compound, symmetry, case, method, result
Al5Ni4Co, P4/mmm, -, DFT-PBEsol, wavenumber of the lowest-lying optical phonon at the Brillouin zone centre (negative if imaginary) 102.2 cm⁻¹; phonon resistivity ρph perpendicular to c at T = 300 K 7.655 μΩ-cm; c-axis ρe-ph at 300 K 8.226 μΩ-cm; electron-phonon mass enhancement parameter λ 0.237; electron mean free path λ (300 K) 16.65 nm
1T-niobium diselenide, -, external pressure of 2 GPa, rVV10, wavenumber of the lowest-lying optical phonon at the Brillouin zone centre (negative if imaginary) 144.3 cm⁻¹
VCu2TeS3, Cm, "+1.5% (001) biaxial strain, out-of-plane dimension fixed", r2SCAN+D3(BJ), wavenumber of the lowest-lying optical phonon at the Brillouin zone centre (negative if imaginary) 78.11 cm⁻¹
ZnAgAuHf, F-43m, -, WC, wavenumber of the lowest-lying optical phonon at the Brillouin zone centre (negative if imaginary) 110.6 cm⁻¹
Sc2S, P4/nmm, -0.75% biaxial strain in the (100) plane, DFT-HSE06, wavenumber of the lowest-lying optical phonon at the Brillouin zone centre (negative if imaginary) 123.6 cm⁻¹
CaAsH, P2_1/m, in the unit cell of SrAsH, DFT-PBEsol, wavenumber of the lowest-lying optical phonon at the Brillouin zone centre (negative if imaginary) 68.52 cm⁻¹
PbZnSe2, R3m, -, r2SCAN+rVV10, wavenumber of the lowest-lying optical phonon at the Brillouin zone centre (negative if imaginary) 37.27 cm⁻¹
PtNbTa2, Fm-3m, -, DFT (LDA), wavenumber of the lowest-lying optical phonon at the Brillouin zone centre (negative if imaginary) 122.3 cm⁻¹